According to DFT-r2SCAN, CeTh₂O₆ in I4/mmm, no. 139 has a crystal density of 9.07 g cm⁻³, an energy above the lowest-energy combination of other phases of 7 meV per atom and a cohesive energy Ec of 7.68 eV/atom.